DFT results

crystal; space group; case; method; remark; result
InAu2SbBi2; Cm; -; optB88-vdW; -; calculated band gap 0.0 eV
Ni3Cu; No. 166; (11-20) surface plane, 7.4 Å thick; GGA-PBEsol; -; "mean distance to the nearest neighbour 2.375 Å; distance between the film's outermost nuclei 6.150 Å; shortest distance between two atoms 2.340 Å"
TiSnS4; No. 14; (001) surface plane, 6.1 Å thick; r²SCAN; doubtful: the cells may differ in a second way, such as a distortion that only some of them made, so their differences needn't come from the stated change; ionization potential 5.7 eV
LaGe2TaO8; I-4; In substituting for Ge (site 1 of 2), 1 in 4; r²SCAN; -; substitution energy 1.1 eV
AgInSn; No. 10; -; HSE; -; density of states within about 0.4 eV of the Fermi level 0.315 states/eV per atom
Bi3Se4; No. 166; -; GAM; -; density of states within about 0.4 eV of the Fermi level 0.376 states/eV per atom
NiCu5; P-3m1; (10-10) surface, 6.5 Å film; PET-OMat-S (machine-learned potential); -; surface energy 1.8 J/m²
Sn2Si5; C2/m; -; PET-MAD-S 1.6 (machine-learned potential); -; volume 24 Å³ per atom
TaRu3Co2Al4; No. 38; -; GGA-PBEsol; -; bulk modulus 217 GPa
Hf2TiSiO8; I-4m2; Bi substituting for Ti, 1 in 4; GGA-PBEsol; -; "net spin moment of the cell 1 μB; largest spin moment on one atom 0.296 μB"
Mg2HgZnS4; P3m1; neutral F interstitial, 32-atom cell, from the pure elements; r²SCAN; -; defect formation energy -2.1 eV
1T-vanadium(IV) sulfide; No. 164; C_S, 1 of 18 replaced; r²SCAN; -; "density of states within about 0.4 eV of the Fermi level 0.412 states/eV per atom; spin polarisation near the Fermi level 64.79 %; net spin moment of the cell 7.023 μB; largest spin moment on one atom 1.126 μB"